DFT results

Crystal, Symmetry, Case, Method, Result
Zr2CoNiIn, Cmmm, +0.75% biaxial strain in the (001) plane, GGA-PBEsol, cell length a 10.14 Å; lattice parameter b 10.24 Å; cell length c 3.213 Å; theoretical density 8.258 g/cc; avg. NN distance r_NN 2.639 Å; minimum first-shell coordination distance d_min of Zr 2.588 Å
Cd4S2SeTe, "Cm, monoclinic", -1% biaxial strain in the (001) plane, r²SCAN, cell length a 15.80 Å; lattice parameter b 4.292 Å; cell length c 7.513 Å; theoretical density 5.276 g/cc; avg. NN distance r_NN 2.599 Å; minimum first-shell coordination distance d_min of Se 2.643 Å